Computed values

crystal, space group, case, theory, remark, E_surf [J/m^2], observed
Sc₂GaAl₃N₆(100) slab, #12, film 4.5 angstroms in thickness, PBE, -, 2.65, -
HfTa₂C₃(010) slab, #71, film 9.0 angstroms in thickness, r2SCAN, -, 1.66, -
Ba₂HF₃(112̄0) slab, #160, film 4.4 angstroms in thickness, PET-MAD-S 1.6 (machine-learned potential), -, 0.46, -
δ′-LiAl3, Pm-3m, "(111) surface, 7.0 Å film", PBE+D3, doubtful: it includes the strain energy of another functional's geometry, 1.06, -
zirconium titanate (ZrTiO₄), #12, "(001) slab, film 14.4 angstroms in thickness", PBEsol, -, 1.33, -
InGa2AsSb2, P3m1, "(11-20) surface, 6.5 Å film", PBE+D3(BJ), doubtful: it includes the strain energy of another functional's geometry, 0.67, -
Hg₂ZnTe₃(010) slab, #44, film 20.6 angstroms in thickness, PBEsol+D3, -, 0.36, -
α-quartz SiO2, P3221, "(0001) surface, 9.1 Å film", r2SCAN, -, 2.59, "SiO2 (quartz, P3121): mean surface energy = 0.78 J/m² (powder)"
AgAl(112̄0) slab, #166, film 7.3 angstroms in thickness, PET-MAD-S 1.6 (machine-learned potential), -, 1.06, -
CuO, P42/mmc, "(101) surface, 5.1 Å film", PBEsol, doubtful: it includes the strain energy of another functional's geometry, 0.71, -
RuC₂(100) slab, #59, film 3.8 angstroms in thickness, PBEsol, -, 3.46, -
alpha-tungsten(111) slab, -, film 4.6 angstroms in thickness, MEAM (force field), -, 4.11, W (Im-3m): mean surface energy = 2.9 J/m² (crystal-vapour)